Compound	Space group	System	Method	Remark	Result	lab value
ScOs2	Fd-3m	-	DFT (PBEsol)	-	ν (Hill average) 0.409	-
cubic yttrium dodecaboride (YB12)	Fm-3m	-	r2SCAN meta-GGA	-	ν (Hill average) 0.135; vL (polycrystal) 12.16 km/s; polycrystalline transverse sound velocity 7.896 km/s; Debye characteristic temperature from elastic data 1285 K	Debye temperature 1040 K
Li2GeSe3	Cm	-	DFT (PBEsol)	-	ν (Hill average) 0.366; vL (polycrystal) 2.860 km/s; polycrystalline transverse sound velocity 1.313 km/s; Debye characteristic temperature from elastic data 154.4 K	-
rock-salt caesium hydride	Fm-3m	-	PBEsol+D3(BJ)	-	ν (Hill average) 0.211; vL (polycrystal) 2.411 km/s; polycrystalline transverse sound velocity 1.459 km/s; Debye characteristic temperature from elastic data 157.2 K	-
cubic Ba4Pt intermetallic	Pm-3m	-	r2SCAN meta-GGA	-	ν (Hill average) 0.259; vL (polycrystal) 2.554 km/s; polycrystalline transverse sound velocity 1.457 km/s; Debye characteristic temperature from elastic data 129.3 K	-
cubic Nb6FePd intermetallic	Pm-3	-	BEEF-vdW	-	ν (Hill average) 0.319; vL (polycrystal) 5.754 km/s; polycrystalline transverse sound velocity 2.967 km/s; Debye characteristic temperature from elastic data 384.7 K	-
cubic Pd7Cu intermetallic	Fm-3m	-	DFT (PBEsol)	-	ν (Hill average) 0.367; vL (polycrystal) 4.833 km/s; polycrystalline transverse sound velocity 2.214 km/s; Debye characteristic temperature from elastic data 306.8 K	-
cubic Cu3Li intermetallic	Pm-3m	-	DFT-LDA	-	ν (Hill average) 0.348; vL (polycrystal) 5.111 km/s; polycrystalline transverse sound velocity 2.468 km/s; Debye characteristic temperature from elastic data 374.2 K	-
TiNb4Mo	F-43m	-	HSE06 hybrid DFT	-	ν (Hill average) 0.395; vL (polycrystal) 5.438 km/s; polycrystalline transverse sound velocity 2.268 km/s; Debye characteristic temperature from elastic data 292.0 K	-
Co2AgCu	P4mm	-	DFT (PBEsol)	-	ν (Hill average) 0.324; vL (polycrystal) 5.142 km/s; polycrystalline transverse sound velocity 2.624 km/s; Debye characteristic temperature from elastic data 379.4 K	-
TlNiF3	Pm-3m	on the lattice of TlPdF3	DFT (PBEsol)	-	ν (Hill average) 0.279; vL (polycrystal) 3.279 km/s; polycrystalline transverse sound velocity 1.816 km/s; Debye characteristic temperature from elastic data 242.2 K	-
orthorhombic CoAu2In intermetallic	Pmmm	-	r2SCAN meta-GGA	doubtful: it relaxed to a cell whose proportions differ from the given one's by over 8%	ν (Hill average) 0.398; vL (polycrystal) 3.423 km/s; polycrystalline transverse sound velocity 1.407 km/s; Debye characteristic temperature from elastic data 184.3 K	-
lacunar spinel Ti4GaS8	-	-	r2SCAN meta-GGA	-	ν (Hill average) 0.280; vL (polycrystal) 5.806 km/s; polycrystalline transverse sound velocity 3.209 km/s; Debye characteristic temperature from elastic data 398.5 K	-
cubic Ta6PtAl intermetallic	Pm-3	-	DFT (PBEsol)	-	ν (Hill average) 0.299; vL (polycrystal) 4.714 km/s; polycrystalline transverse sound velocity 2.526 km/s; Debye characteristic temperature from elastic data 326.7 K	-
tetragonal MnPtCu2 intermetallic	P4/mmm	-	DFT (PBEsol)	-	ν (Hill average) 0.319; vL (polycrystal) 4.802 km/s; polycrystalline transverse sound velocity 2.474 km/s; Debye characteristic temperature from elastic data 351.4 K	-
orthorhombic PdCoAuIn intermetallic	Pmmm	-	DFT (PBEsol)	-	ν (Hill average) 0.350; vL (polycrystal) 4.290 km/s; polycrystalline transverse sound velocity 2.060 km/s; Debye characteristic temperature from elastic data 277.2 K	-